Relaxed structures from a DFT study of gaseous Ga(NH2)(NHtBu)2; name: amidobis(tert-butylamido)gallium

They can include metastable forms and fragments. An ion may have rearranged or come apart. Learned potentials proposed many of the starting structures.

The neutral form of Ga(NH2)(NHtBu)2 (8 C, 1 Ga, 22 H and 3 N atoms, singlet), relaxed in ωB97X-D3(BJ):
34
pbc="F F F"
Ga -0.461 -0.738 -0.638
N -1.615 -1.436 -1.882
H -1.945 -0.895 -2.665
H -1.551 -2.411 -2.132
C -0.461 2.106 -2.595
C -0.975 2.116 -1.144
C -2.495 1.904 -1.127
C -0.646 3.467 -0.498
N -0.336 1.061 -0.348
H -0.678 1.138 -3.077
H 0.63 2.252 -2.613
H -0.929 2.9 -3.201
H -3.01 2.669 -1.73
H -2.872 1.957 -0.094
H -2.765 0.915 -1.529
H -1.122 4.295 -1.047
H 0.443 3.644 -0.498
H -1.001 3.491 0.544
H 0.481 1.386 0.142
C 1.668 -0.482 1.785
C 1.271 -1.936 1.518
C 0.468 -2.472 2.715
C 2.538 -2.785 1.328
N 0.466 -2.001 0.298
H 2.311 -0.411 2.675
H 0.776 0.139 1.963
H 2.224 -0.07 0.927
H -0.441 -1.869 2.864
H 1.06 -2.451 3.644
H 0.157 -3.514 2.533
H 3.166 -2.781 2.234
H 3.132 -2.4 0.484
H 2.271 -3.832 1.106
H 0.242 -2.956 0.055

The cation of Ga(NH2)(NHtBu)2 (8 C, 1 Ga, 22 H and 3 N atoms, charge +1, doublet), relaxed in ωB97X-D3(BJ):
34
pbc="F F F"
Ga -0.597 -0.825 0.453
N -2.226 -1.42 0.869
H -2.628 -1.318 1.787
H -2.762 -2.032 0.277
C 2.112 0.119 3.115
C 0.908 0.729 2.387
C 1.088 2.244 2.229
C -0.382 0.426 3.15
N 0.788 0.117 1.047
H 1.986 -0.968 3.235
H 2.236 0.568 4.112
H 3.04 0.299 2.549
H 0.222 2.688 1.713
H 1.992 2.469 1.641
H 1.197 2.732 3.21
H -0.359 0.871 4.155
H -1.259 0.849 2.629
H -0.519 -0.662 3.279
H 1.608 0.23 0.47
C -1.294 0.64 -2.175
C -0.443 -0.561 -2.588
C -1.136 -1.423 -3.66
C 0.956 -0.113 -3.085
N -0.197 -1.388 -1.424
H -0.78 1.246 -1.409
H -1.473 1.293 -3.04
H -2.273 0.319 -1.787
H -0.518 -2.289 -3.943
H -1.295 -0.81 -4.56
H -2.116 -1.779 -3.309
H 1.475 0.488 -2.324
H 0.813 0.51 -3.981
H 1.584 -0.974 -3.359
H 0.254 -2.273 -1.664

The anion of Ga(NH2)(NHtBu)2 (8 C, 1 Ga, 22 H and 3 N atoms, charge -1, doublet), relaxed in ωB97X-D3(BJ):
34
pbc="F F F"
Ga 0.7 -0.956 0.049
N 2.37 -0.025 0.4
H 2.376 0.331 1.352
H 3.167 -0.651 0.333
C -1.983 0.723 2.988
C -1.028 -0.37 2.468
C -1.713 -1.744 2.629
C 0.253 -0.352 3.311
N -0.679 -0.086 1.084
H -2.267 0.556 4.043
H -1.504 1.711 2.899
H -2.907 0.741 2.384
H -1.045 -2.536 2.255
H -2.639 -1.778 2.029
H -1.976 -1.961 3.681
H 0.95 -1.133 2.966
H 0.033 -0.528 4.379
H 0.757 0.623 3.21
H -1.519 -0.09 0.513
C 1.986 0.208 -3.056
C 0.501 0.33 -2.652
C -0.365 0.317 -3.925
C 0.294 1.661 -1.916
N 0.071 -0.756 -1.773
H 2.163 -0.755 -3.567
H 2.613 0.246 -2.153
H 2.297 1.021 -3.74
H -0.089 1.133 -4.619
H -1.429 0.424 -3.657
H -0.246 -0.64 -4.462
H 0.922 1.696 -1.013
H -0.758 1.76 -1.603
H 0.558 2.516 -2.563
H 0.137 -1.637 -2.271

The neutral form of Ga(NHtBu)2 (8 C, 1 Ga, 20 H and 2 N atoms, doublet), relaxed in ωB97X-D3(BJ):
31
pbc="F F F"
Ga 0.056 0 0.538
C 0.207 3.834 -1.212
C -0.152 2.914 -0.035
C 0.883 3.085 1.08
C -1.549 3.279 0.496
N -0.111 1.526 -0.502
H -0.517 3.712 -2.035
H 1.208 3.588 -1.599
H 0.196 4.893 -0.909
H 0.643 2.435 1.939
H 1.888 2.818 0.716
H 0.906 4.124 1.442
H -1.81 2.635 1.351
H -1.598 4.331 0.825
H -2.31 3.129 -0.287
H -0.672 1.396 -1.336
C -0.706 -3.074 1.205
C 0.147 -2.914 -0.057
C -0.398 -3.831 -1.163
C 1.605 -3.291 0.253
N 0.045 -1.526 -0.515
H -1.752 -2.798 1
H -0.682 -4.114 1.568
H -0.33 -2.427 2.015
H -0.351 -4.89 -0.863
H -1.444 -3.575 -1.392
H 0.193 -3.717 -2.088
H 2.238 -3.149 -0.639
H 1.696 -4.343 0.572
H 2.001 -2.649 1.056
H 0.472 -1.401 -1.426

The cation of Ga(NHtBu)2 (8 C, 1 Ga, 20 H and 2 N atoms, charge +1, singlet), relaxed in ωB97X-D3(BJ):
31
pbc="F F F"
Ga -0.108 0.478 0.813
C 3.719 0.423 1.347
C 2.587 -0.329 0.642
C 2.938 -1.809 0.459
C 2.263 0.32 -0.706
N 1.353 -0.224 1.465
H 4.65 0.353 0.763
H 3.913 -0.01 2.34
H 3.467 1.486 1.476
H 3.114 -2.289 1.434
H 2.124 -2.347 -0.05
H 3.855 -1.917 -0.139
H 2.001 1.388 -0.583
H 3.121 0.285 -1.391
H 1.437 -0.214 -1.217
H 1.404 -0.596 2.403
C -2.093 -1.022 -0.515
C -2.607 0.419 -0.489
C -2.758 0.966 -1.911
C -3.929 0.508 0.279
N -1.578 1.218 0.228
H -1.131 -1.092 -1.06
H -2.79 -1.694 -1.035
H -1.974 -1.423 0.51
H -1.808 0.899 -2.463
H -3.523 0.399 -2.464
H -3.072 2.021 -1.891
H -4.269 1.553 0.346
H -3.819 0.114 1.301
H -4.714 -0.067 -0.235
H -1.773 2.203 0.344

The anion of Ga(NHtBu)2 (8 C, 1 Ga, 20 H and 2 N atoms, charge -1, singlet), relaxed in ωB97X-D3(BJ):
31
pbc="F F F"
Ga 0.172 0.003 1.164
C 0.951 3.29 1.017
C -0.083 2.821 -0.016
C -1.497 3.171 0.502
C 0.156 3.579 -1.337
N 0.078 1.392 -0.225
H 1.969 3.069 0.656
H 0.812 2.75 1.966
H 0.866 4.376 1.207
H -2.26 2.825 -0.217
H -1.677 2.65 1.456
H -1.635 4.258 0.658
H -0.575 3.26 -2.101
H 0.061 4.674 -1.21
H 1.165 3.352 -1.72
H -0.474 1.097 -1.025
C -0.617 -3.283 1.263
C 0.078 -2.821 -0.027
C -0.534 -3.583 -1.219
C 1.58 -3.174 0.065
N -0.134 -1.392 -0.187
H -1.695 -3.059 1.209
H -0.483 -4.368 1.425
H -0.209 -2.739 2.129
H -0.408 -4.677 -1.12
H -1.609 -3.354 -1.296
H -0.052 -3.27 -2.162
H 2.104 -2.834 -0.845
H 1.754 -4.261 0.18
H 2.029 -2.65 0.924
H 0.164 -1.102 -1.114

The neutral form of Ga(NH2)(NHtBu) (4 C, 1 Ga, 12 H and 2 N atoms, doublet), relaxed in ωB97X-D3(BJ):
19
pbc="F F F"
Ga 1.91 -1.588 0.525
N 1.211 -2.087 2.165
H 1.766 -2.704 2.739
H 0.758 -1.391 2.742
C -0.756 0.238 0.909
C -0.152 0.376 -0.491
C 0.018 1.864 -0.833
C -1.082 -0.288 -1.519
N 1.17 -0.263 -0.512
H -0.916 -0.821 1.166
H -1.728 0.75 0.963
H -0.089 0.689 1.661
H 0.476 1.983 -1.829
H -0.954 2.385 -0.844
H 0.673 2.354 -0.096
H -0.651 -0.219 -2.531
H -2.074 0.193 -1.538
H -1.216 -1.355 -1.279
H 1.637 -0.115 -1.397

The cation of Ga(NH2)(NHtBu) (4 C, 1 Ga, 12 H and 2 N atoms, charge +1, singlet), relaxed in ωB97X-D3(BJ):
19
pbc="F F F"
Ga 1.36 -1.182 1.062
N 1.747 -2.042 2.531
H 1.539 -3.02 2.668
H 2.251 -1.623 3.298
C -1.045 0.197 0.734
C -0.279 0.404 -0.574
C 0.02 1.888 -0.803
C -1.044 -0.197 -1.756
N 1.01 -0.328 -0.415
H -1.255 -0.878 0.909
H -2.022 0.701 0.723
H -0.489 0.62 1.594
H 0.625 2.027 -1.712
H -0.916 2.451 -0.934
H 0.569 2.317 0.049
H -0.462 -0.102 -2.686
H -1.998 0.331 -1.902
H -1.259 -1.264 -1.589
H 1.651 -0.301 -1.196

The anion of Ga(NH2)(NHtBu) (4 C, 1 Ga, 12 H and 2 N atoms, charge -1, singlet), relaxed in ωB97X-D3(BJ):
19
pbc="F F F"
Ga 0.81 0.558 2.299
N 0.976 -1.112 3.297
H 1.294 -1.944 2.807
H 1.463 -1.063 4.184
C -0.037 -0.823 -1.756
C -0.165 0.179 -0.592
C 0.591 1.464 -0.96
C -1.661 0.521 -0.399
N 0.423 -0.378 0.614
H -0.457 -0.42 -2.697
H 1.024 -1.073 -1.919
H -0.573 -1.758 -1.518
H 0.175 1.928 -1.873
H 0.533 2.189 -0.133
H 1.656 1.238 -1.127
H -1.767 1.251 0.42
H -2.222 -0.386 -0.114
H -2.121 0.941 -1.314
H 0.059 -1.313 0.778
